Computed values

* amorphous 1:3:2 indium-gallium-zinc oxide, O atom (bonded to 2 In and 1 Ga; 3.01 Å from the defect) at interstitial H (charge -1; as H on metal; nearest metals Zn at 1.8 Å, In at 2.0 Å, Zn at 2.0 Å, Ga at 3.1 Å and Zn at 3.6 Å): LAK on r2SCAN geometries (remark: such values missed their lab check; a learned potential made the glass; usually not the lowest form at this charge; includes a lasting rearrangement of the glass) ¹⁷O quadrupolar coupling constant C_Q 4.59 MHz
* uncovered (0001) face of ruthenium, band of the torsion of CH3 bonded to N (6 modes per cell) at the reacting site after the step Ti(NMe2)4 → Ti(NMe2)3* + NMe2*, in-plane cell area of 1.0 nm²: r2SCAN+rVV10 (remark: not checked against measurements; the product may have lower forms) out-of-plane IR intensity per cell 7.0 km/mol
* a-MgAl2O4, one triplet O2 molecule: PBE0-D3(BJ) on r2SCAN+rVV10 geometries (remark: not checked against measurements; a learned potential made the glass; the search can miss sites where the gas takes an electron or reacts; in some cells the gas is partly an ion, which semilocal DFT favours) E_sol (most stable site, vs. free gas, < 0 if bound, median of 5 cells) 0.97 eV
* amorphous In-Ga-Zn oxide (In:Ga:Zn = 2:1:3), Zn atom (bonded to 3 O; to 4 O without the defect; 1.94 Å from the defect) at an O vacancy (charge 0; the missing O was bonded to 1 In and 3 Zn; nearest metals In at 1.4 Å, Zn at 1.9 Å, Zn at 2.0 Å, Zn at 2.2 Å and Zn at 3.2 Å): r2SCAN meta-GGA (remark: such values missed their lab check; a learned potential made the glass) QCC C_Q for Zn-67 -15.8 MHz, quadrupolar asymmetry 0.59
* gas-phase ligand-exchange reaction RhF6 + SiCl4 → RhClF5 + SiCl3F: ωB97X-D3(BJ) transition-state entropy at 298 K and 1 bar (relative to the separated reactants, quartet path, step 2 of 2) -113.7 J/(mol K), zero-point contribution to the transition-state enthalpy (relative to the separated reactants, quartet path, step 2 of 2) -1.7 kJ/mol
* monoclinic hafnium oxide [P21/c, no. 14], defect pair of a nitrogen dopant on an oxygen site and a strontium dopant on a hafnium site, charge +2, spin 1/2, on the O site with 3 Hf at a mean 2.08 Å, about C1 symmetry, nucleus: Sr with 7 O at 2.27 to 3.03 Å and 1 N at 2.99 Å, part of the defect, 2.99 Å from the atom with the most spin: HSE06 hybrid DFT (remark: the isotropic part lacks core polarization) ⁸⁷Sr principal hyperfine coupling constant of smallest magnitude 0.25 MHz, strontium-87 hyperfine tensor eigenvalue with the middle absolute value 0.52 MHz, principal HFCC A(⁸⁷Sr), greatest in magnitude 0.64 MHz
* amorphous SiO2 surface model (OH coverage = 4.1 nm⁻²), band of the rock of SiH3 bonded to O (2 modes per cell) at the reacting site after the step O-H* + SiH3(NiPr2) → O-SiH3* + HNiPr2, in-plane cell area of 1.5 nm²: GGA-PBEsol (remark: not checked against measurements; one small patch, and a learned potential made the glass; the product may have lower forms; less sure, as it couples to atoms that were held; rough, from few k-points) in-plane IR intensity per cell (x + y) 160 km/mol
* monoclinic zirconia, defect pair of a germanium dopant on a zirconium site and a lanthanum dopant on a zirconium site, charge 0, spin 1/2, about C1 symmetry, nucleus: O with 1 Ge at 1.87 Å, 1 O at 2.15 Å, 1 Zr at 2.17 Å and 1 La at 2.52 Å, 2.15 Å from the atom with the most spin: DD-PBE0 on HSE06 geometries (remark: a lower, rearranged state exists) ¹⁷O isotropic hyperfine coupling constant -58.4 MHz, A_dip(¹⁷O) (A∥ = A_iso + 2A_dip) -66.8 MHz, e²qQ/h for ¹⁷O 7.20 MHz, N↑ − N↓ in the atom's Voronoi cell 0.409 electrons
* fluorinated bixbyite Y2O3(111), with 3.1 bridging F per nm², surface area of 1.94 nm² per cell: HSE06//r2SCAN+rVV10 highest occupied energy level in the top half of the slab with respect to vacuum -6.72 eV, CBM of the slab's upper half vs. vacuum -1.59 eV
* antipolar orthorhombic (Pbca) ZrO2 with Y on 6.25% of the cation sites and W on 3.12% of the cation sites, stress-free, one quasi-random Zr29Y2WO64 cell: r2SCAN+rVV10 mean Bader net atomic charge on yttrium 2.25 e, mean Bader net atomic charge on zirconium 2.69 e, mean Bader net atomic charge on tungsten 3.14 e, mean Bader net atomic charge on oxygen -1.34 e
* uncovered (110) face of tantalum, Cl atom (bonded to 3 Ta of the surface; one of 5 alike) of reacted Si2Cl6 (split into ClSi (on Ta), 5 × Cl (on Ta) and Si (on Ta)), θ = 0.81 nm⁻²: PBEsol ΔSCF on r2SCAN+rVV10 geometries (remark: its lab check passed, but had no case like this; other products may be lower) Cl 2p3/2 binding energy (referenced to the Fermi level, calibrated to one measured line) 199.57 eV
* O vacancy capturing one H in amorphous Sn-Zn-O (Sn:Zn = 2:1), averaged over sites: HISS + transition-state theory with r2SCAN prefactors (remark: a learned potential made the glass; not checked against measurements; in r2SCAN it would probably ionise first at some sites) log10 rate constant (s⁻¹) at 100 °C for transfer of H from metal to oxygen forming OH, lowest-barrier path, charge state +1 -2.9, log10 rate constant (s⁻¹) at 250 °C for transfer of H from metal to oxygen forming OH, lowest-barrier path, charge state +1 1.7, log10 rate constant (s⁻¹) at 400 °C for transfer of H from metal to oxygen forming OH, lowest-barrier path, charge state +1 4.3
* tetragonal rutile tin dioxide, zinc dopant on a tin site, charge -1, spin 1/2, about Cs symmetry, nucleus: Sn with 6 O at 2.00 to 2.13 Å, 2.13 Å from the atom with the most spin: HSE06 hybrid DFT N↑ − N↓ in the atom's Voronoi cell -0.006 electrons, integrated s spin density inside the atomic PAW sphere -0.004 electrons, p contribution to the site's PAW-sphere spin magnetisation -0.007 electrons, integrated d spin density inside the atomic PAW sphere -0.002 electrons, atomic f spin population ρf (PAW sphere) 0.001 electrons
* tetragonal ordered In0.5Al0.5P [P-4m2, no. 115], boron interstitial: r2SCAN meta-GGA boron Bader net charge at a total defect charge of +3 0.39 e, boron Bader net charge at a total defect charge of +1 0.16 e, boron Bader net charge at a total defect charge of 0 0.25 e, boron Bader net charge at a total defect charge of -1 0.04 e, boron Bader net charge at a total defect charge of -2 -0.73 e
* protolytic elimination of HF from IrF6 + H2O2 to form Ir(OOH)F5 in the gas phase: r2SCAN-D4 on a saddle from the learned potential OrbMol-v2 (remark: not checked against measurements; DFT didn't confirm this saddle; strong spin-orbit coupling is left out) relative electronic energy of the doublet TS (separated reactants = 0) 117.3 kJ mol⁻¹
* amorphous indium-zinc oxide (2:1 In:Zn), Zn atom (bonded to 5 O; to 4 O without the defect; 2.42 Å from the defect) at interstitial H (charge +1; as a hydroxyl; nearest metals Zn at 2.4 Å, In at 2.6 Å, In at 2.8 Å, In at 2.8 Å and In at 3.4 Å): HSE06 on r2SCAN geometries (remark: such values missed their lab check; a learned potential made the glass; includes a lasting rearrangement of the glass) QCC C_Q for Zn-67 18.3 MHz